DFT results

| Compound | Symmetry | Theory | Result |
|---|---|---|---|
| Re3Te4Cl | #2 | r2SCAN+rVV10 | electric field gradient Vzz at Cl 18.1 ×10²¹ V/m²; asymmetry parameter of the electric field gradient at Cl 0.03; modulus of the chlorine nuclear quadrupole coupling e²Qq/h 35.8 MHz; highest pure quadrupole resonance frequency of chlorine 17.9 MHz |
| Rb2LiAlBi2 | #72 | r2SCAN+rVV10 | electric field gradient Vzz at Rb -1.43 ×10²¹ V/m²; asymmetry parameter of the electric field gradient at Rb 0.07; modulus of the rubidium nuclear quadrupole coupling e²Qq/h 4.62 MHz; highest pure quadrupole resonance frequency of rubidium 2.31 MHz; electric field gradient Vzz at Li 0.07 ×10²¹ V/m²; asymmetry parameter of the electric field gradient at Li 0.56 |
| CaTi2O5 | Cmcm | DFT-r2SCAN | electric field gradient Vzz at Ca 2.82 ×10²¹ V/m²; asymmetry parameter of the electric field gradient at Ca 0.50; modulus of the calcium nuclear quadrupole coupling e²Qq/h 2.79 MHz; highest pure quadrupole resonance frequency of calcium 0.582 MHz; electric field gradient Vzz at Ti 2.20 ×10²¹ V/m²; asymmetry parameter of the electric field gradient at Ti 0.81 |
| Cs2RbH3 | #139 | r2SCAN+rVV10 | electric field gradient Vzz at Cs 0.77 ×10²¹ V/m²; asymmetry parameter of the electric field gradient at Cs 0.00; modulus of the cesium nuclear quadrupole coupling e²Qq/h 0.064 MHz; highest pure quadrupole resonance frequency of cesium 0.014 MHz; electric field gradient Vzz at Rb -1.35 ×10²¹ V/m²; asymmetry parameter of the electric field gradient at Rb 0.00 |
| TlSbF6 | #166 | DFT-r2SCAN | electric field gradient Vzz at Tl 2.91 ×10²¹ V/m²; asymmetry parameter of the electric field gradient at Tl 0.00; electric field gradient Vzz at Sb -1.61 ×10²¹ V/m²; asymmetry parameter of the electric field gradient at Sb 0.00; modulus of the antimony nuclear quadrupole coupling e²Qq/h 21.2 MHz; highest pure quadrupole resonance frequency of antimony 6.35 MHz |
| Y4GeSe3 | #65 | DFT-r2SCAN | electric field gradient Vzz at Ge -0.58 ×10²¹ V/m²; asymmetry parameter of the electric field gradient at Ge 0.93; modulus of the germanium nuclear quadrupole coupling e²Qq/h 2.77 MHz; highest pure quadrupole resonance frequency of germanium 0.428 MHz |
| Ba2Mg(OH)6 | #14 | DFT-r2SCAN | electric field gradient Vzz at Ba -5.98 ×10²¹ V/m²; asymmetry parameter of the electric field gradient at Ba 0.49; modulus of the barium nuclear quadrupole coupling e²Qq/h 34.1 MHz; highest pure quadrupole resonance frequency of barium 17.7 MHz; electric field gradient Vzz at Mg -0.97 ×10²¹ V/m²; asymmetry parameter of the electric field gradient at Mg 0.62 |
| Ca5Po4Se | #71 | r2SCAN+rVV10 | electric field gradient Vzz at Se -3.51 ×10²¹ V/m²; asymmetry parameter of the electric field gradient at Se 0.03 |
| Y4Co3Cu | Pmm2 | DFT-r2SCAN | electric field gradient Vzz at Cu 2.64 ×10²¹ V/m²; asymmetry parameter of the electric field gradient at Cu 0.28; modulus of the copper nuclear quadrupole coupling e²Qq/h 14.1 MHz; highest pure quadrupole resonance frequency of copper 7.12 MHz |
| La5In2Ga | #55 | DFT-r2SCAN | electric field gradient Vzz at In 5.54 ×10²¹ V/m²; asymmetry parameter of the electric field gradient at In 0.44; modulus of the indium nuclear quadrupole coupling e²Qq/h 103 MHz; highest pure quadrupole resonance frequency of indium 17.0 MHz; electric field gradient Vzz at Ga 3.20 ×10²¹ V/m²; asymmetry parameter of the electric field gradient at Ga 0.34 |
| HfV4B2 | #65 | DFT-r2SCAN | electric field gradient Vzz at Hf -9.33 ×10²¹ V/m²; asymmetry parameter of the electric field gradient at Hf 0.04; modulus of the hafnium nuclear quadrupole coupling e²Qq/h 760 MHz; highest pure quadrupole resonance frequency of hafnium 163 MHz; electric field gradient Vzz at B -0.54 ×10²¹ V/m²; asymmetry parameter of the electric field gradient at B 0.04 |
| RbMnPuBr6 | #163 | r2SCAN+U | electric field gradient Vzz at Rb -1.46 ×10²¹ V/m²; asymmetry parameter of the electric field gradient at Rb 0.14; modulus of the rubidium nuclear quadrupole coupling e²Qq/h 4.73 MHz; highest pure quadrupole resonance frequency of rubidium 2.37 MHz; electric field gradient Vzz at Mn -0.32 ×10²¹ V/m²; asymmetry parameter of the electric field gradient at Mn 0.56 |
| LaFe2SiP | #107 | DFT-r2SCAN | electric field gradient Vzz at La -6.67 ×10²¹ V/m²; asymmetry parameter of the electric field gradient at La 0.05; modulus of the lanthanum nuclear quadrupole coupling e²Qq/h 33.2 MHz; highest pure quadrupole resonance frequency of lanthanum 7.12 MHz; electric field gradient Vzz at Fe 0.59 ×10²¹ V/m²; asymmetry parameter of the electric field gradient at Fe 0.92 |
| ZrTi3Ir4 | #123 | DFT-r2SCAN | electric field gradient Vzz at Zr -4.38 ×10²¹ V/m²; asymmetry parameter of the electric field gradient at Zr 0.03; modulus of the zirconium nuclear quadrupole coupling e²Qq/h 18.6 MHz; highest pure quadrupole resonance frequency of zirconium 5.59 MHz |
| Ca8Ag2Sn | #12 | DFT-r2SCAN | electric field gradient Vzz at Ag 3.41 ×10²¹ V/m²; asymmetry parameter of the electric field gradient at Ag 0.07; electric field gradient Vzz at Sn 9.25 ×10²¹ V/m²; asymmetry parameter of the electric field gradient at Sn 0.49 |
| BaCuS3 | P21 | r2SCAN+rVV10 | electric field gradient Vzz at Ba 2.74 ×10²¹ V/m²; asymmetry parameter of the electric field gradient at Ba 0.50; modulus of the barium nuclear quadrupole coupling e²Qq/h 15.7 MHz; highest pure quadrupole resonance frequency of barium 8.15 MHz; electric field gradient Vzz at Cu -4.59 ×10²¹ V/m²; asymmetry parameter of the electric field gradient at Cu 0.08 |
| C10H28Cl2N2O2S2 | #2 | r2SCAN+rVV10 | electric field gradient Vzz at O 16.7 ×10²¹ V/m²; asymmetry parameter of the electric field gradient at O 0.14; modulus of the oxygen nuclear quadrupole coupling e²Qq/h 10.3 MHz; highest pure quadrupole resonance frequency of oxygen 3.09 MHz; electric field gradient Vzz at N 2.14 ×10²¹ V/m²; asymmetry parameter of the electric field gradient at N 0.50 |
| Sc3Te2S2 | #12 | DFT-r2SCAN | electric field gradient Vzz at Te 3.47 ×10²¹ V/m²; asymmetry parameter of the electric field gradient at Te 0.67; electric field gradient Vzz at S -1.82 ×10²¹ V/m²; asymmetry parameter of the electric field gradient at S 0.59; modulus of the sulfur nuclear quadrupole coupling e²Qq/h 3.06 MHz; highest pure quadrupole resonance frequency of sulfur 1.62 MHz |
| Ca2LaAg2Sn2 | #166 | DFT-r2SCAN | electric field gradient Vzz at Ca 1.11 ×10²¹ V/m²; asymmetry parameter of the electric field gradient at Ca 0.00; modulus of the calcium nuclear quadrupole coupling e²Qq/h 1.09 MHz; highest pure quadrupole resonance frequency of calcium 0.234 MHz; electric field gradient Vzz at La 1.38 ×10²¹ V/m²; asymmetry parameter of the electric field gradient at La 0.00 |
| Ba2TiPoO6 | #225 | DFT-r2SCAN | electric field gradient Vzz at Ba 0.00 ×10²¹ V/m²; electric field gradient Vzz at Ti 0.00 ×10²¹ V/m²; electric field gradient Vzz at Po 0.00 ×10²¹ V/m²; electric field gradient Vzz at O 4.66 ×10²¹ V/m²; asymmetry parameter of the electric field gradient at O 0.00; modulus of the oxygen nuclear quadrupole coupling e²Qq/h 2.88 MHz |
| MnSnF6 | #149 | r2SCAN+U | electric field gradient Vzz at F 12.8 ×10²¹ V/m²; asymmetry parameter of the electric field gradient at F 0.18 |
| Ca3GaGe2 | #62 | DFT-r2SCAN | electric field gradient Vzz at Ga 1.50 ×10²¹ V/m²; asymmetry parameter of the electric field gradient at Ga 0.47; modulus of the gallium nuclear quadrupole coupling e²Qq/h 6.21 MHz; highest pure quadrupole resonance frequency of gallium 3.22 MHz |
| CrPt6Al | P4/mmm | DFT-r2SCAN | electric field gradient Vzz at Cr -0.63 ×10²¹ V/m²; asymmetry parameter of the electric field gradient at Cr 0.00; modulus of the chromium nuclear quadrupole coupling e²Qq/h 2.30 MHz; highest pure quadrupole resonance frequency of chromium 1.15 MHz; electric field gradient Vzz at Al -0.19 ×10²¹ V/m²; asymmetry parameter of the electric field gradient at Al 0.00 |
| LiYMo2O8 | #2 | DFT-r2SCAN | electric field gradient Vzz at Li 0.102 ×10²¹ V/m²; asymmetry parameter of the electric field gradient at Li 0.77; modulus of the lithium nuclear quadrupole coupling e²Qq/h 0.099 MHz; highest pure quadrupole resonance frequency of lithium 0.054 MHz; electric field gradient Vzz at Y -1.98 ×10²¹ V/m²; asymmetry parameter of the electric field gradient at Y 0.68 |
| C14H18CdO12S2 | P-1 | r2SCAN+rVV10 | electric field gradient Vzz at Cd 5.31 ×10²¹ V/m²; asymmetry parameter of the electric field gradient at Cd 0.44; electric field gradient Vzz at S -20.7 ×10²¹ V/m²; asymmetry parameter of the electric field gradient at S 0.23; modulus of the sulfur nuclear quadrupole coupling e²Qq/h 34.7 MHz; highest pure quadrupole resonance frequency of sulfur 17.5 MHz |
| Na3Cu(CO3)(PO4) | P21/m | r2SCAN+U | electric field gradient Vzz at Cu -18.6 ×10²¹ V/m²; asymmetry parameter of the electric field gradient at Cu 0.47; modulus of the copper nuclear quadrupole coupling e²Qq/h 98.8 MHz; highest pure quadrupole resonance frequency of copper 51.2 MHz; electric field gradient Vzz at C 3.01 ×10²¹ V/m²; asymmetry parameter of the electric field gradient at C 0.20 |
| NaSrLaH6 | #143 | DFT-r2SCAN | electric field gradient Vzz at Na 1.03 ×10²¹ V/m²; asymmetry parameter of the electric field gradient at Na 0.00; modulus of the sodium nuclear quadrupole coupling e²Qq/h 2.58 MHz; highest pure quadrupole resonance frequency of sodium 1.29 MHz; electric field gradient Vzz at Sr -0.58 ×10²¹ V/m²; asymmetry parameter of the electric field gradient at Sr 0.00 |
| La2PdPt3Zn4 | #115 | DFT-r2SCAN | electric field gradient Vzz at La 2.58 ×10²¹ V/m²; asymmetry parameter of the electric field gradient at La 1; modulus of the lanthanum nuclear quadrupole coupling e²Qq/h 12.9 MHz; highest pure quadrupole resonance frequency of lanthanum 2.46 MHz; electric field gradient Vzz at Pd 8.93 ×10²¹ V/m²; asymmetry parameter of the electric field gradient at Pd 0.00 |
| Rb2Ti6O13 | #12 | DFT-r2SCAN | electric field gradient Vzz at Rb 5.72 ×10²¹ V/m²; asymmetry parameter of the electric field gradient at Rb 0.12; modulus of the rubidium nuclear quadrupole coupling e²Qq/h 18.5 MHz; highest pure quadrupole resonance frequency of rubidium 9.26 MHz |
| C11H15N3OS | #2 | r2SCAN+rVV10 | electric field gradient Vzz at O -13.0 ×10²¹ V/m²; asymmetry parameter of the electric field gradient at O 0.60; modulus of the oxygen nuclear quadrupole coupling e²Qq/h 8.05 MHz; highest pure quadrupole resonance frequency of oxygen 2.28 MHz; electric field gradient Vzz at S -20.0 ×10²¹ V/m²; asymmetry parameter of the electric field gradient at S 0.97 |
| Ag2BiGeS4 | #31 | r2SCAN+rVV10 | electric field gradient Vzz at Ge 3.22 ×10²¹ V/m²; asymmetry parameter of the electric field gradient at Ge 0.57; modulus of the germanium nuclear quadrupole coupling e²Qq/h 15.3 MHz; highest pure quadrupole resonance frequency of germanium 2.48 MHz |
| CaPtAl9 | #194 | DFT-r2SCAN | electric field gradient Vzz at Ca -0.95 ×10²¹ V/m²; asymmetry parameter of the electric field gradient at Ca 0.00; modulus of the calcium nuclear quadrupole coupling e²Qq/h 0.940 MHz; highest pure quadrupole resonance frequency of calcium 0.201 MHz |